DFT results

Formula  Symmetry  Functional  Result
ordered Sc0.75In0.25N  P4/nmm  r2SCAN  calculated energy gap 0.35 eV
FeNi2  Cmcm  r2SCAN  μ_0M (r2SCAN) 1.48 T; magnetic anisotropy field μ₀H_K calculated self-consistently with r²SCAN 0.4 T; (BH)max upper limit (r2SCAN, self-consistent) 346 kJ/m³; self-consistent magnetic hardness factor κ at the r2SCAN level 0.37
C2SO4F4(100) surface  P21/c  r2SCAN+rVV10  E_surf 0.08 J/m^2
In2HfO5  P1  r2SCAN  calculated direct band gap 2.03 eV